Computed values

When the reaction [C6H6N]* + Ta(NMe2)5 → NMe2* + [C6H6N]Ta(NMe2)4 (Ta(NMe2)5 = pentakis(dimethylamido)tantalum) at a full inhibitor layer of aniline (bound by aniline → C6H6N* + ½ H2; 5.4 per nm²), less one molecule per cell, on bare Cu(111) (1.48 nm² cell) is calculated with r2SCAN+rVV10 (remark: not checked against measurements; a surface atom is drawn up, over an unknown barrier), the reaction energy (from the separated reactants to the separated products) is 2.08 eV.
We ran rev-vdW-DF2//r2SCAN+rVV10 on the reaction MoO2Cl2 → MoOCl2* + O* at a full inhibitor layer of hexanethiol (bound by HexSH → C6H13S* + ½ H2; 5.9 per nm²), less one molecule per cell, on clean Mo(110) surface (slab cell with a surface area of 1.54 nm²) (remark: not checked against measurements; the inhibitors move aside, over an unknown barrier; the reference layer relaxed to a lower form) and found that its reaction energy (from the separated reactants to the adsorbed products) is -3.65 eV.
We ran r2SCAN+rVV10 on the reaction MoOCl4 → MoCl4* + O* on H-terminated Ru(0001) with one H atom in every fcc hollow (slab cell with a surface area of 1.01 nm²) (remark: not checked against measurements) and found that its reaction energy (from the separated reactants to the adsorbed products, with the surface annealed) is 0.14 eV.
We ran HSE06-D3(BJ)//r2SCAN+rVV10 on the reaction [C2H6N]* + Ru(tmm)(CO)3 → [C2H6N]Ru(tmm)(CO)2* + CO (Ru(tmm)(CO)3 = tricarbonyl(trimethylenemethane)ruthenium) at a full inhibitor layer of (dimethylamino)trimethylsilane (bound by SiMe3(NMe2) → SiC3H9* + C2H6N*; 0.7 per nm²) on dried a-SiO2 with strained, exposed Si sites and 1.4 free OH/nm² (slab cell with a surface area of 1.45 nm²) (remark: not checked against measurements; one patch of a glass that a learned potential made; the slab has a lower form) and found that its reaction energy (from the separated reactants to the adsorbed products) is 1.18 eV and its reaction energy (from the separated reactants to the separated products) is 1.37 eV.
We ran r2SCAN+rVV10 on the reaction Hf(NMe2)4 → HfC8H24N4(H)* (in which the surface's O-H bond parts, with what it took from the surface in brackets; Hf(NMe2)4 = tetrakis(dimethylamido)hafnium) at a full inhibitor layer of FC6H4NH2 (bound by FC6H4NH2 + OH* → C6H5NF* + H2O; 3.3 per nm²), less one molecule per cell, on amorphous HfO2 with 6.7 OH/nm² (slab cell with a surface area of 1.19 nm²) (remark: not checked against measurements; one patch of a glass that a learned potential made) and found that its reaction energy (from the separated reactants to the adsorbed products) is -1.51 eV.
We ran r2SCAN+rVV10 on the reaction [C6H5N]H* + Ru(EtCp)2 → [C6H5N]Ru(EtCp)* + EtCpH (Ru(EtCp)2 = bis(ethylcyclopentadienyl)ruthenium) at a full inhibitor layer of aniline (bound by aniline → C6H6N* + ½ H2; 3.0 per nm²), less one molecule per cell, on bare Rh(111) (0.99 nm² cell) (remark: not checked against measurements; r2SCAN+rVV10's magnetism here may be an artefact) and found that its reaction energy (from the separated reactants to the adsorbed products) is 1.11 eV.
We ran rev-vdW-DF2//r2SCAN+rVV10 on the reaction Ru(cymene)(chd·H)* + H2 → RuH(cymene)(chd·H)* + H* (with that H on an atom that held the fragment) on β-Si3N4(0001) with 6.0 OH and 6.0 NH per nm², carrying the product of O-H* + Ru(cymene)(chd) → O-Ru(cymene)(chd·H)* (slab cell with a surface area of 1.50 nm²) (remark: not checked against measurements; a product has no bond to the surface, and might desorb; other bonds change too; the slab has a lower form) and found that its reaction energy (from the separated reactants to the adsorbed products, with the surface annealed) is -0.41 eV.
When the reaction MoCl5 → MoCl4* + Cl* at a full inhibitor layer of octylphosphonic acid (bound by OctPO3H2 → PC8H18O3* + ½ H2; 5.4 per nm²) on clean W(110) surface (slab cell with a surface area of 1.48 nm²) is calculated with rev-vdW-DF2//r2SCAN+rVV10 (remark: not checked against measurements; includes a rearrangement of the surface; the inhibitors move aside, over an unknown barrier), the reaction energy (from the separated reactants to the adsorbed products) is -1.56 eV.
We ran rev-vdW-DF2//r2SCAN+rVV10 on the reaction O-H* + Mo(NtBu)2(NMe2)2 → O-Mo(NtBu)2(NMe2)* + HNMe2 (Mo(NtBu)2(NMe2)2 = bis(tert-butylimido)bis(dimethylamido)molybdenum) on disordered RuO2 layer on Ru(0001), with 3.8 OH per nm² (a model of ruthenium's native oxide) (1.57 nm² cell) (remark: not checked against measurements; its electronic state is in doubt; one patch of a glass that a learned potential made) and found that its reaction energy (from the separated reactants to the adsorbed products) is -2.50 eV, its reaction energy (from the separated reactants to the separated products) is -1.88 eV and its desorption energy of the gaseous product is 0.62 eV.
When the reaction O-H* + SiMe3(NMe2) → O-SiMe3* + HNMe2 (SiMe3(NMe2) = (dimethylamino)trimethylsilane) on amorphous Al2O3 with 7.2 OH/nm² (slab cell with a surface area of 1.11 nm²) is calculated with HSE06-D3(BJ)//r2SCAN+rVV10 (remark: not checked against measurements; one patch of a glass that a learned potential made; the slab has a lower form), the reaction energy (from the separated reactants to the adsorbed products) is -1.98 eV and the desorption energy of the gaseous product is 0.86 eV.
When the reaction C6H9* + H2 → hexyne + H* at a full inhibitor layer of 3-hexyne (bound by hexyne → C6H9* + H*; 2.6 per nm²) on bare C54 TiSi2(001) surface (slab cell with a surface area of 1.57 nm²) is calculated with rev-vdW-DF2//r2SCAN+rVV10 (remark: r2SCAN+rVV10 missed its lab check on layers' densities and losses; other bonds change too; the slab has a lower form), the reaction energy (from the separated reactants to the adsorbed products) is -0.29 eV, the reaction energy (from the separated reactants to the separated products) is 1.70 eV and the desorption energy of the gaseous product is 2.00 eV.
We ran optB88-vdW//r2SCAN+rVV10 on the reaction Ge-H* + SiHCl3 → Ge-SiHCl2* + HCl on Ge(100)-(2×1), with one H on each dimer atom (1.28 nm² cell) (remark: not checked against measurements) and found that its reaction energy (from the separated reactants to the adsorbed products) is 0.07 eV, its reaction energy (from the separated reactants to the separated products) is 0.31 eV and its desorption energy of the gaseous product is 0.23 eV.
When the reaction O-H* + HfCl4 → O-HfCl3* + HCl at a full inhibitor layer of pyridine (bound by pyridine → C5H4N* + H*; 2.0 per nm²), less one molecule per cell, on a-MoO3 surface (4.1 OH nm⁻²) representing the native oxide of molybdenum (slab cell with a surface area of 1.46 nm²) is calculated with HSE06-D3(BJ)//r2SCAN+rVV10 (remark: not checked against measurements; a structure isn't fully relaxed; one patch of a glass that a learned potential made), the reaction energy (from the separated reactants to the adsorbed products) is -1.01 eV.
We ran rev-vdW-DF2//r2SCAN+rVV10 on the reaction SiCl4 → SiCl3* + Cl* (opening one of the surface's Si-Ge bonds) on Si0.5Ge0.5(100)-(2×1) with the dangling bond of each dimer atom saturated by one Cl (slab cell with a surface area of 1.22 nm²) (remark: not checked against measurements; one random arrangement of the alloy) and found that its reaction energy (from the separated reactants to the adsorbed products) is 1.27 eV.
When the reaction Mo(cht)(CO)2* + H2 → Mo(cht)(CO)2(H2) (which leaves the surface) on AlN(0001), with NH2 on three in four of the top Al atoms and NH3 on the rest, carrying the product of Mo(cht)(CO)3 → Mo(cht)(CO)2* + CO (slab cell with a surface area of 1.00 nm²) is calculated with r2SCAN+rVV10 (remark: not checked against measurements; the polar slab has an unscreened field), the reaction energy (from the separated reactants to the separated products) is 0.51 eV.
When the reaction C2H5S* → C2H5* + S* at a full inhibitor layer of diethyl sulfide (bound by Et2S → C2H5S* + C2H5*; 2.2 per nm²) on pristine TiN(100) (slab cell with a surface area of 1.78 nm²) is calculated with optB88-vdW//r2SCAN+rVV10 (remark: r2SCAN+rVV10 missed its lab check on layers' densities and losses; the products may lie far above their lowest places; the reference surface relaxed to a lower form), the reaction energy (to the adsorbed products) is 0.66 eV.
We ran r2SCAN+rVV10 on the reaction Ru(cymene)(chd·H)* + H2 → Ru(chd·H)(H2)* + cymene (with further changes of bonds) on Si(100)-(2×1), with one H on each dimer atom, carrying the product of Si-H* + Ru(cymene)(chd) → Si-Ru(cymene)(chd·H)* (slab cell with a surface area of 1.18 nm²) (remark: not checked against measurements; other bonds change too; the precursor's own reaction is doubtful) and found that its reaction energy (from the separated reactants to the separated products) is 0.11 eV.
We ran RPBE//r2SCAN+rVV10 on the reaction Ru(EtCp)(NC4H4) → Ru(EtCp)* + NC4H4* (Ru(EtCp)(NC4H4) = (ethylcyclopentadienyl)(pyrrolyl)ruthenium) on bare cubic TaN(100), distorted (1.54 nm² cell) (remark: not checked against measurements; a structure isn't fully relaxed; its electronic state is in doubt; the ideal slab's distortion is peculiar to this cell) and found that its reaction energy (from the separated reactants to the adsorbed products) is -1.01 eV.
When the reaction O-H* + Ru(EtCp)(dmpd) → O-Ru(EtCp)* + Hdmpd (Ru(EtCp)(dmpd) = (2,4-dimethylpentadienyl)(ethylcyclopentadienyl)ruthenium) on m-ZrO2(-111) hydroxylated with 4.5 bridging OH nm⁻² (slab cell with a surface area of 1.33 nm²) is calculated with rev-vdW-DF2//r2SCAN+rVV10 (remark: not checked against measurements), the reaction energy (from the separated reactants to the adsorbed products) is -0.33 eV, the reaction energy (from the separated reactants to the separated products) is 0.43 eV and the desorption energy of the gaseous product is 0.76 eV.